Computed values

* isolated system of one neutral germanium atom and one neutral rhodium atom, lowest electronic state found, the interaction energy over the bare nuclei's repulsion: scalar-relativistic r2SCAN (remark: not checked against measurements) Coulomb screening factor for atoms 1.3 Å apart 0.00219, Coulomb screening factor for atoms 1.4 Å apart 0.00134, Coulomb screening factor for atoms 1.5 Å apart 0.000748, Coulomb screening factor for atoms 1.6 Å apart 0.000338, Coulomb screening factor for atoms 1.8 Å apart -0.000132, Coulomb screening factor for atoms 2 Å apart -0.000326
* isolated system of one neutral vanadium atom and one neutral cesium atom, lowest electronic state found, the interaction energy over the bare nuclei's repulsion: scalar-relativistic r2SCAN (remark: not checked against measurements; r2SCAN's free V atom has a configuration that isn't the lowest in CCSD(T)) Coulomb screening factor for atoms 1 Å apart 0.00972, Coulomb screening factor for atoms 1.1 Å apart 0.00704, Coulomb screening factor for atoms 1.2 Å apart 0.00517, Coulomb screening factor for atoms 1.3 Å apart 0.00381, Coulomb screening factor for atoms 1.4 Å apart 0.00277, Coulomb screening factor for atoms 1.5 Å apart 0.00200
* an isolated pair of neutral Mn and Cd atoms, lowest electronic state found, the interaction energy over the bare nuclei's repulsion: scalar-relativistic r2SCAN (remark: not checked against measurements) Coulomb screening factor for atoms 0.3 Å apart 0.135, Coulomb screening factor for atoms 0.35 Å apart 0.106, Coulomb screening factor for atoms 0.4 Å apart 0.0842, Coulomb screening factor for atoms 0.45 Å apart 0.0682, Coulomb screening factor for atoms 0.5 Å apart 0.0560, Coulomb screening factor for atoms 0.6 Å apart 0.0362
* an isolated pair of neutral Li and Na atoms, lowest electronic state found, the interaction energy over the bare nuclei's repulsion: scalar-relativistic r2SCAN (remark: not checked against measurements) Coulomb screening factor for atoms 0.6 Å apart 0.0994, Coulomb screening factor for atoms 0.7 Å apart 0.0702, Coulomb screening factor for atoms 0.8 Å apart 0.0493, Coulomb screening factor for atoms 0.9 Å apart 0.0350, Coulomb screening factor for atoms 1 Å apart 0.0254, Coulomb screening factor for atoms 1.1 Å apart 0.0189
* an isolated pair of neutral Li and Tc atoms, lowest electronic state found, the interaction energy over the bare nuclei's repulsion: scalar-relativistic r2SCAN (remark: not checked against measurements) Coulomb screening factor for atoms 0.35 Å apart 0.150, Coulomb screening factor for atoms 0.4 Å apart 0.122, Coulomb screening factor for atoms 0.45 Å apart 0.0987, Coulomb screening factor for atoms 0.5 Å apart 0.0805
* an isolated pair of neutral Mg and Cs atoms, lowest electronic state found, the interaction energy over the bare nuclei's repulsion: scalar-relativistic r2SCAN (remark: not checked against measurements) Coulomb screening factor for atoms 0.5 Å apart 0.0653, Coulomb screening factor for atoms 0.6 Å apart 0.0468, Coulomb screening factor for atoms 0.7 Å apart 0.0337, Coulomb screening factor for atoms 0.8 Å apart 0.0240, Coulomb screening factor for atoms 0.9 Å apart 0.0175, Coulomb screening factor for atoms 1 Å apart 0.0132
* isolated system of one neutral aluminum atom and one neutral copper atom, lowest electronic state found, the interaction energy over the bare nuclei's repulsion: scalar-relativistic r2SCAN (remark: not checked against measurements) Coulomb screening factor for atoms 1.8 Å apart -0.000251, Coulomb screening factor for atoms 2 Å apart -0.000742
* isolated system of one neutral sodium atom and one neutral krypton atom, lowest electronic state found, the interaction energy over the bare nuclei's repulsion: scalar-relativistic r2SCAN (remark: not checked against measurements) Coulomb screening factor for atoms 0.5 Å apart 0.0729, Coulomb screening factor for atoms 0.6 Å apart 0.0515, Coulomb screening factor for atoms 0.7 Å apart 0.0355, Coulomb screening factor for atoms 0.8 Å apart 0.0247, Coulomb screening factor for atoms 0.9 Å apart 0.0178, Coulomb screening factor for atoms 1 Å apart 0.0134
* isolated system of one neutral cobalt atom and one neutral iodine atom, lowest electronic state found, the interaction energy over the bare nuclei's repulsion: scalar-relativistic r2SCAN (remark: not checked against measurements) Coulomb screening factor for atoms 0.7 Å apart 0.0226, Coulomb screening factor for atoms 0.8 Å apart 0.0159, Coulomb screening factor for atoms 0.9 Å apart 0.0111
* an isolated pair of neutral Ne and Kr atoms, lowest electronic state found, the interaction energy over the bare nuclei's repulsion: scalar-relativistic r2SCAN (remark: this method missed its lab check on noble gases' repulsion below 80 eV) Coulomb screening factor for atoms 0.45 Å apart 0.0877, Coulomb screening factor for atoms 0.5 Å apart 0.0730, Coulomb screening factor for atoms 0.6 Å apart 0.0516, Coulomb screening factor for atoms 0.7 Å apart 0.0358, Coulomb screening factor for atoms 0.8 Å apart 0.0246, Coulomb screening factor for atoms 0.9 Å apart 0.0172
* isolated system of one neutral nitrogen atom and one neutral thallium atom, lowest electronic state found, the interaction energy over the bare nuclei's repulsion: scalar-relativistic r2SCAN (remark: not checked against measurements; lacks spin-orbit coupling, which matters here) Coulomb screening factor for atoms 1.4 Å apart 0.00135, Coulomb screening factor for atoms 1.5 Å apart 0.000764, Coulomb screening factor for atoms 1.6 Å apart 0.000392, Coulomb screening factor for atoms 1.8 Å apart -0.000109, Coulomb screening factor for atoms 2 Å apart -0.000335
* isolated system of one neutral carbon atom and one neutral scandium atom, lowest electronic state found, the interaction energy over the bare nuclei's repulsion: scalar-relativistic r2SCAN (remark: not checked against measurements) Coulomb screening factor for atoms 1.4 Å apart -0.000992, Coulomb screening factor for atoms 1.5 Å apart -0.00213